Computed values

Task: estimate the transition-state theory on rev-vdW-DF2//r2SCAN+rVV10 result for the etch step (*Si)GeF3 → *SiF + GeF2(g) (GeF2 leaving; once the site has reacted with 2 F2; Ge in place of the reacting Si atom) on Si(100)-(2×1), with one F on each dimer atom (1.18 nm² cell) (remark: r2SCAN+rVV10 missed its lab check on barriers).
Answer: log10 k for crossing the barrier at 25 °C (k in s⁻¹) -2.5, log10 k for crossing the barrier at 250 °C (k in s⁻¹) 4.2 and log10 k for crossing the barrier at 600 °C (k in s⁻¹) 7.8

Task: estimate the optB88-vdW on rev-vdW-DF2 geometries result for an ordered monolayer of the carboxylic acid C7HF5O2 (R-COOH → RCOO* + H*, R = pentafluorophenyl, H* on a surface anion) on unmodified Cu2O (111) surface (2.15 molecules per nm², 2 per cell) (remark: not checked against measurements; a non-stoichiometric surface may be more stable; protons moved, so the layer isn't quite the equation's product; includes a rearrangement of the surface).
Answer: monolayer formation energy per molecule from the uncoated substrate and the vapor (negative values favorable) -2.10 eV

Task: estimate the r²SCAN result for interstitial oxygen in amorphous indium gallium oxide (In:Ga = 1:5) (charge -1, with O bonded to Ga at 1.89 Å, Ga at 1.96 Å, In at 2.23 Å) (remark: a learned potential made the glass).
Answer: AIM charge q(O) of that atom -1.05 e

Q: What does LDA give for polar o-Hf0.5Zr0.5O2 co-doped with cation-site Gd (12.5%) and anion-site F (6.25%) (stress-free, one quasi-random Hf14Zr14Gd4O60F4 cell, single domain, axis 1 the long one and 3 along the polarization as counted from fluorite) (remark: not checked against measurements)?
A: The piezo coefficient d33 is -3.2 pm/V, the piezo coefficient d31 is -0.4 pm/V, the piezo coefficient d32 is -2.1 pm/V, the piezo coefficient d15 is -1.0 pm/V, the piezo coefficient d24 is 8.4 pm/V and the effective d33,f of a film clamped by its substrate, along c is -4.09 pm/V.

Q: What does HSE06 (relaxed in HSE06) give for a-InGaZnO (In:Ga:Zn = 1:3:6) with one O atom replaced by Cl (at an O site originally bonded to Ga at 1.82 Å, Ga at 1.83 Å, Zn at 1.98 Å) (remark: a learned potential made the glass; not checked against measurements; one site in one model; includes a lasting rearrangement of the glass)?
A: The incorporation energy of ½Cl2 into the O vacancy (initial charge 0, final charge +1, Fermi energy at the CBM, negative if exothermic) is -0.78 eV and the incorporation energy of ½Cl2 into the O vacancy (initial charge +2, final charge +1, Fermi energy at the CBM, negative if exothermic) is -2.21 eV.

Task: estimate the r2SCAN with HSE06 band edges result for the platinum interstitial (Pt_i) in Dy2O3 in Ia-3, cubic (remark: a lower state may be missing; spin-orbit coupling matters here, and is left out; less sure for a partly filled d or f shell; an unsure finite-size correction; a charge may not be stable; the host's gap may be too narrow).
Answer: transition level (4+/3+) above Ev 1.42 eV, transition level (4+/3+) below Ec 4.03 eV, triple donor level (3+/2+) above Ev 1.57 eV and triple donor level (3+/2+) below Ec 3.88 eV

Q: What does rev-vdW-DF2//r2SCAN+rVV10 give for the etch step *OH + *OH → *O + H2O(g) (H2O forming from OH and a neighbouring OH; once the site has reacted with 2 HBr) on hexagonal La2O3(0001) with no adsorbates (1.20 nm² cell) (remark: not checked against measurements; the initial surface may have a lower form)?
A: The E_act is 1.07 eV.

Task: estimate the HSE06 ΔSCF on r2SCAN+rVV10 geometries result for a C atom (in CH3O; bonded to 3 H and O) of the adsorbed product of the step OH* + MeOH → OMe* + H2O on hydroxylated bixbyite In2O3(111), with 3.4 bridging OH per nm² (coverage 0.56 per nm²) (remark: the product may have lower forms).
Answer: EB(C 1s) (adsorbate-free surface E_vac = 0, calibrated to one experimental line) 290.47 eV

Q: What does ωB97X-D3(BJ) give for the reactant complex of the gas-phase ligand exchange Co(acac)2 + BCl3 → Co(acac)Cl + BCl2OC(CH3)(CHC(CH3)(O)) (quartet; acac: acetylacetonate)?
A: The r_Co–O (bond cleaved in the reaction) is 1.96 Å, the bond order (Mayer) of the Co–O bond broken on going from reactants to products is 0.92, the r_B–Cl (bond cleaved in the reaction) is 1.75 Å, the bond order (Mayer) of the B–Cl bond broken on going from reactants to products is 1.27, the d(Co–Cl) for the bond formed by the reaction is 3.20 Å and the MBO(Co–Cl) for the bond formed during the reaction is 0.06.

Q: What does r2SCAN ΔSCF on r2SCAN+rVV10 geometries give for a C atom (in C10H31N5Ta; bonded to 3 H and N; one of 10 alike) of reacted Ta(NMe2)5 (turned into C10H31N5Ta (with H from the slab, on O)) on hydroxylated (-111) surface of monoclinic ZrO2 with 4.5 bridging OH groups per nm² (coverage 0.75 per nm²) (remark: not checked against measurements; other products may be lower)?
A: The C 1s CLS relative to the C bound to 3 H and N in gas-phase PDMAT is -0.24 eV, the initial-state part of the C 1s shift (relative to C bonded to 3 H and N in gaseous Ta(NMe2)5) is 0.54 eV and the final-state (screening) part of the C 1s shift (relative to C bonded to 3 H and N in gaseous Ta(NMe2)5) is -0.78 eV.

Q: What does r2SCAN+rVV10 give for the antipolar Pbca phase of ZrO2 with Ga substituted on 6.25% of the cation sites and 1.56% of the O sites vacant for charge compensation (clamped to the polar phase's (111) plane at -2% biaxial strain, in its own lowest orientation, one quasi-random Zr30Ga2O63 cell)?
A: The average volume per cation is 32.76 Å³ and the in-plane film stress, averaged over the two in-plane directions (tensile > 0) is -7.3 GPa.

Q: What does BEEF-vdW on rev-vdW-DF2 geometries give for an ordered monolayer of the alcohol C12H26O (R-OH → RO* + ½ H2, R = dodecyl) on clean platinum (111) surface (5 molecules per nm², 1 per cell) (remark: this kind of calculation missed its lab check; such changes were mostly too negative)?
A: The WF shift vs. uncoated substrate is -1.10 eV.

Q: What does HSE06-D3(BJ) on r2SCAN+rVV10 geometries give for one F atom on free-standing graphene with a divacancy rebuilt as three pentagons and three heptagons (at the transition state for passing through) (remark: bonds of the sheet break open; the spin state depends on the k-mesh)?
A: The total spin magnetic moment is 1 μ_B.

Task: estimate the r²SCAN result for an In atom (bonded to 5 O at 2.07 to 2.16 Å) in a-In-Zn-O (cation ratio In:Zn = 2:1) (defect-free, quenched sample 4) (remark: such values missed their lab check, which had only other elements; a learned potential made the glass).
Answer: C_Q (e²qQ/h) of ¹¹⁵In 188 MHz and EFG asymmetry parameter η 0.17

Task: estimate the r2SCAN+rVV10 result for the reaction Zn-O + HCl → Zn-Cl + H-O of one molecule with one Zn-O bond in amorphous InGaZnO4 network (at one 2.01 Å bond picked as typical, with the attacked Zn bonded to 4 O, and the leaving O to 2 Zn and 2 In at angles of 107°, 118° and 127° to the bond) (remark: this method missed its lab check on reaction energies; a learned potential made the glass; other bonds change too; the search is unsure in glasses with a metal; the molecule falls apart with no barrier; includes a lasting rearrangement of the glass).
Answer: reaction free energy ΔG (T = 25 °C, p = 1 bar for each gas) 0.75 eV, reaction free energy ΔG (T = 400 °C, p = 1 bar for each gas) 1.35 eV and reaction free energy ΔG (T = 900 °C, p = 1 bar for each gas) 2.14 eV

Q: What does transition-state theory on PBEsol with r2SCAN+rVV10's prefactor give for a single Ir adatom on Ag(111) under 3% of biaxial compression (remark: not checked against measurements; functionals disagree on its spin; only a scale, as the barrier is under 3 kT)?
A: The adatom hop rate per path along the easy diffusion direction at 100 °C is 7.7e+10 s⁻¹, the adatom hop rate per path along the easy diffusion direction at 250 °C is 1.8e+11 s⁻¹ and the adatom hop rate per path along the easy diffusion direction at 400 °C is 2.9e+11 s⁻¹.